DFT results

[RPBE] W, substitutional Fe (remark: the same calculation in PBEsol missed its lab check): isotropic principal value of the elastic dipole (positive if it expands the crystal) = -5.9 eV
[r2SCAN] monoclinic InAl₇N₈ (Cm, monoclinic), Sb substituting for In, atomically ordered alloy: Bader charge of the Sb atom (defect charge +2) = 2.36 e, Bader charge of the Sb atom (defect charge +1) = 1.85 e, Bader charge of the Sb atom (defect charge 0) = 1.47 e
[optB88-vdW//rev-vdW-DF2] cyclo[C(C(CH)(CH3))CCHC(CH3)(O)CHCH] adsorbed on Ru(10-11) (remark: the same calculation in rev-vdW-DF2 missed its lab check): formation energy (against CH4(g), H2O(g) and H2(g)) = 7.38 eV
[ωB97M-V//ωB97X-D3(BJ)] gas-phase dissociation AlCl3(C2H4)⁺ (in loosely held pieces) → AlCl3 + C2H4⁺ (remark: not checked against measurements; DFT may falsely share the charge between the ion's pieces): dissociation energy at 0 K = 0.71 eV
[HSE06] hexagonal TiS (P6̄m2, hexagonal), relaxed using the r2SCAN functional: ballistic conductance per area (across the (0001) plane) = 0.0646 ×10¹⁵ S/m², ballistic conductance per area (across the (10-10) plane) = 0.0758 ×10¹⁵ S/m², ballistic conductance per area (across the (11-20) plane) = 0.0764 ×10¹⁵ S/m², ballistic conductance per area (across the (10-11) plane) = 0.0750 ×10¹⁵ S/m²
[PBE0-D3(BJ)/SMD//B3LYP-D4 with no outer waters] aqueous half-reaction [MoOF3(OH)(H2O)] + H⁺ + e⁻ ⇌ [MoOF3(H2O)2] (remark: the same calculation in ωB97M-V/SMD missed its lab check; the method's mean absolute error on like measurements is 0.38 V): standard reduction potential vs SHE = 0.64 V
[HSE06] 4H-SiC (P6₃mc, hexagonal), Sᵢ diffusion, path: the lowest for long-range travel within one plane, charge 0 (remark: not checked against measurements): migration barrier = 1.43 eV
[r²SCAN+rVV10] amorphous TiO₂ film surface with an areal OH density of 4.1/nm², reaction C6H6N* + H2 → aniline + H* at a full inhibitor layer of aniline (bound by aniline + OH* → C6H6N* + H2O; 2.7 per nm²), lateral cell area: 1.46 nm² (remark: one patch of a glass that a learned potential made): length of the new H-Ti bond in the product = 1.71 Å
[r²SCAN+rVV10] Si₀.₅Ge₀.₅(100)-2×1 with one H saturating the dangling bond of each dimer atom, etch step (*Si)GeH3 → *SiH + GeH2(g) (GeH2 leaving; once the site has reacted with 2 H2), Ge site with initial bond lengths Ge–H 1.53, 1.53, 1.54 Å and Ge–Si 2.39 Å, 1.53 and 2.39 Å bonds cleaved, 1.22 nm² cell (remark: this method missed its lab check on barriers; a lower path may exist; one random arrangement of the alloy; the products lie above the transition state; the saddle covers only part of the step): activation barrier = 1.30 eV, overall barrier (largest rise from any state to a later one, desorption included) = 2.08 eV
[LAK on r²SCAN geometries] As-site-doped GaAs (F-43m) with 3.4×10²⁰ Se atoms per cm³ (1.56% of that sublattice), neutral dopants arranged periodically, fixed undoped r2SCAN cell, without spin-orbit interaction (remark: the same calculation in HSE06 missed its lab check; the sampled k-points may miss some valleys): rise of the absorption edge (undoped host with as many electrons in jellium) = 0.520 eV, optical effective mass (undoped host with as many electrons in jellium) = 0.190 m_e, unscreened plasma energy (undoped host with as many electrons in jellium) = 1.58 eV
[HSE06] α-Al₂O₃ (R3̄c, rhombohedral), vacancy-F pair (V_{O}–F_{O}), at the energy minimum of the migration path (remark: a rival form or path lies close; not checked against measurements): lowest principal value of the elastic dipole (positive if it expands the crystal) (charge +1, Fermi level at the valence band top) = -5.0 eV, middle principal value of the elastic dipole (positive if it expands the crystal) (charge +1, Fermi level at the valence band top) = -1.8 eV, highest principal value of the elastic dipole (positive if it expands the crystal) (charge +1, Fermi level at the valence band top) = 5.7 eV
[CCSD(T)//ωB97X-D3(BJ)] gaseous NiI, name: nickel monoiodide (remark: not checked against measurements; probably a little low, as the bonds to iodine come out too short): vertical electron affinity = 1.39 eV
[r2SCAN] Si (Fd-3m), in shear on (111) along [1-10], other stresses relaxed: strain normal to the plane (at 1.4% shear strain) = 0.0 %, strain normal to the plane (at 3.5% shear strain) = 0.0 %, strain normal to the plane (at 7% shear strain) = 0.1 %, strain normal to the plane (at 10.5% shear strain) = 0.2 %, strain normal to the plane (at 14% shear strain) = 0.3 %, strain normal to the plane (at 17.5% shear strain) = 0.2 %
[r²SCAN+rVV10] non-crystalline SiCN hydrogenated to 21 at.% H (cell formula Si₄₆N₃₂C₂₆H₂₈), reaction Si-C + H2O → Si-OH + H-C of one molecule with one Si-C bond, one typical site, d(Si–C) = 2.08 Å, ∠Si–C–X = 93°, 120° and 138° to this bond, attacked Si coordination 1 H + 1 N + 2 C, leaving C coordination 1 H + 3 Si (remark: the glass is a bond-switching model; this glass's gap and easiest reactions may be those of defects): zero-point correction to the energy of the molecule beside the bond before it reacts (relative to the free gas and the empty glass) = 0.13 eV, zero-point correction to the transition-state energy (relative to the free gas and the empty glass) = 0.09 eV
[harmonic transition-state theory on rev-vdW-DF2] reaction CO* → C* + O* on Al-terminated θ-CuAl2(001) (remark: this method missed its lab check on barriers): log10 of the forward rate constant in s⁻¹ (200 °C) = 9.3, log10 of the forward rate constant in s⁻¹ (300 °C) = 9.9, log10 of the forward rate constant in s⁻¹ (400 °C) = 10.4, log10 of the backward rate constant in s⁻¹ (300 °C, per site at unit coverages) = -8.5, log10 of the reaction probability per collision from the gas (300 °C) = -0.3
[r²SCAN-D4//ωB97X-D3(BJ)] dissociative electron attachment to gas-phase NbO producing Nb⁻ and O (remark: not checked against measurements; an atom's spin-orbit lowering may be too small): thermochemical threshold energy at 0 K = 7.06 eV
[HSE06] β-Ga₂O₃, Cr substituting for Ga, most stable geometry for each charge state (remark: not checked against measurements): transition level above valence band (+1/0) = 1.20 eV, pressure coefficient of the transition level's height above the valence band (+1/0) = 15 meV/GPa, pressure coefficient of the transition level's depth below the conduction band (+1/0) = 31 meV/GPa
[r²SCAN+rVV10] rock-salt Al₀.₈₃Sc₀.₁₇N doped with 12.5 at.% Y (cation basis), relaxed lattice parameters and positions (zero stress), one Al₃₄Sc₈Y₆N₄₈ SQS, no configurational averaging: effective coordination number of Al = 5.5, mean bond length of Al = 2.058 Å, effective coordination number of Sc = 5.8, mean bond length of Sc = 2.178 Å, effective coordination number of Y = 5.8, mean bond length of Y = 2.275 Å
[r²SCAN ΔSCF on r²SCAN+rVV10 geometries] clean surface of InGaZnO₄ in the amorphous phase, N atom (bonded to 2 C and Zr, and to Ga of the surface) of intact adsorbed Zr(NMe2)4, surface coverage 0.86 nm⁻² (remark: its lab check passed, but had no case like this; one small patch, and a learned potential made the glass; partly dissociated, with a bond stretched by over 18%): core-level N 1s binding energy (from the vacuum level of the adsorbate-free surface, calibrated to one measured line) = 404.00 eV
[r²SCAN-D4/SMD//B3LYP-D4 with no outer waters] aqueous conversion of [TeO(C6H4O2)(OH)3]⁻ (octahedral, singlet, ligand bound by 2 phenolic O) to [TeO(C6H5O2)(OH)4]⁻ (octahedral, singlet, ligand bound by 1 phenolic O, protonated at phenolic O), balanced by liquid water; ligand, in any protonation state: catecholate (remark: not checked against measurements): standard Gibbs energy change at 25 °C = 23.9 kJ/mol
[r²SCAN ΔSCF on r²SCAN+rVV10 geometries] bare (100) face of TiN, N atom (bonded to C and N, and to Ti of the surface) of intact adsorbed 1,2,4-triazole, surface coverage 0.86 nm⁻² (remark: its lab check passed, but had no case like this): core-level N 1s binding energy (from the Fermi level, calibrated to one measured line) = 400.44 eV, core-level N 1s binding-energy shift (relative to the substrate's own line) = 3.22 eV, initial-state part of the N 1s shift (relative to the substrate's own line) = 2.63 eV, final-state (screening) part of the N 1s shift (relative to the substrate's own line) = 0.59 eV
[r2SCAN] o-HfO₂ (Pca2₁, orthorhombic), H-vacancy pair (Hᵢ–V_{Hf}), charge -3, C1 symmetry, local vibrational mode: the 2nd highest of 2, a bend or wag of H across its bond to O: isotope shift of the harmonic wavenumber (¹⁸O in place of ¹⁶O at an O 0.97 Å from the defect's H) = -5.9 cm-1
[optB88-vdW//rev-vdW-DF2] Co(PF3)2 adsorbed on Si-terminated CoSi2(111) (remark: the same calculation in rev-vdW-DF2 missed its lab check): formation energy (against Co(s), HF(g), PH3(g) and H2(g)) = -5.53 eV
[RPBE] asymmetric 43.2° grain boundary (5 -8 4)/(-10 -2 1) (Σ35) in L12 Al3Li (remark: not checked against measurements): grain boundary energy = 0.55 J/m²